{"formula": "C17H9Cl2NO3Pb", "sg": "P-1", "xc": "r2SCAN+rVV10", "computed minimum direct band gap with spin-orbit coupling [eV]": 1.75}
{"formula": "CsLaCdPo3", "sg": "Cmcm", "xc": "r2SCAN+rVV10", "computed minimum direct band gap with spin-orbit coupling [eV]": 0.84}
{"formula": "Rb2SrCeTe4", "sg": "P2/m", "xc": "r2SCAN+rVV10", "computed minimum direct band gap with spin-orbit coupling [eV]": 0.47}
{"formula": "C6H4CdN6O8Pb2", "sg": "C2/c", "xc": "r2SCAN+rVV10", "computed minimum direct band gap with spin-orbit coupling [eV]": 4.06}
{"formula": "CsNaHgS2", "sg": "Cmme", "xc": "r2SCAN+rVV10", "computed minimum direct band gap with spin-orbit coupling [eV]": 2.92}
{"formula": "K2Pd(IO3)6", "sg": "R-3", "xc": "DFT (r2SCAN)", "computed minimum direct band gap with spin-orbit coupling [eV]": 2.23}
{"formula": "K2TlInCl6", "sg": "R3", "xc": "r2SCAN+rVV10", "computed minimum direct band gap with spin-orbit coupling [eV]": 3.62}
{"formula": "LiCa2IO6", "sg": "R-3", "xc": "DFT (r2SCAN)", "computed minimum direct band gap with spin-orbit coupling [eV]": 4.05}
{"formula": "Na5H29I2O24", "sg": "P-1", "xc": "r2SCAN+rVV10", "computed minimum direct band gap with spin-orbit coupling [eV]": 2.71}
{"formula": "PbSe", "sg": "Cmcm", "xc": "r2SCAN+rVV10", "computed minimum direct band gap with spin-orbit coupling [eV]": 0.72, "experiment": "PbSe (rocksalt, Fm-3m): smallest direct gap = 0.29 eV (300 K, direct)"}
{"formula": "NaTl2YCl6", "sg": "R-3", "xc": "r2SCAN+rVV10", "computed minimum direct band gap with spin-orbit coupling [eV]": 4.26}
{"formula": "SrAg2HgBr6", "sg": "R3", "xc": "r2SCAN+rVV10", "computed minimum direct band gap with spin-orbit coupling [eV]": 1.30}
{"formula": "Na6TeO6 (sodium orthotellurate)", "sg": "R-3", "xc": "DFT (r2SCAN)", "computed minimum direct band gap with spin-orbit coupling [eV]": 2.74}
{"formula": "Bi4Ti3O12 (BIT)", "sg": "Aea2", "xc": "DFT (r2SCAN)", "computed minimum direct band gap with spin-orbit coupling [eV]": 3.24}
{"formula": "C14H18HgI2N2", "sg": "P-1", "xc": "r2SCAN+rVV10", "computed minimum direct band gap with spin-orbit coupling [eV]": 3.25}
{"formula": "La3NTe3", "sg": "P21/c", "xc": "r2SCAN+rVV10", "computed minimum direct band gap with spin-orbit coupling [eV]": 1.44}